Calculated properties

[SevenNet-l3i5 (machine-learned potential)] GeCSi6 in Pm, monoclinic: volume = 18.1 Å³/atom
[PET-OMAD-S+D3(BJ) (machine-learned potential)] CdSe in F-43m, cubic, at the lattice parameters of CdS (remark: without LO-TO splitting): highest zone-center phonon frequency = 220 cm-1; vs measured: unstrained CdSe (zincblende, F-43m): zone-centre TO phonon = 169 cm⁻¹ (300 K)
[GGA-PBEsol] MnFeNi in Imm2 (remark: doubtful): formation energy = 0.03 eV/atom
[PBE+D3(BJ)] Al2NP in P-6m2, hexagonal, at p = 2 GPa: change in volume = -3.047 %